Formula	Symmetry	System	Functional	Remark	Lowest principal value of the saddle's elastic dipole less the ground state's orientation average (positive if it expands the crystal) [eV]	Middle principal value of the saddle's elastic dipole less the ground state's orientation average (positive if it expands the crystal) [eV]	Highest principal value of the saddle's elastic dipole less the ground state's orientation average (positive if it expands the crystal) [eV]
4H-SiC	P63mc	Ga migration by the interstitial mechanism, path: the lowest for long-range travel within one plane, charge +3	r2SCAN	a rival form or path lies close; not checked against measurements	-5.6	0.0	12.7
baddeleyite-type hafnium(IV) oxide	-	Pd interstitial migration, path: the lowest for long-range travel within one plane, charge +2	r2SCAN	not checked against measurements	-4.6	10.8	32.4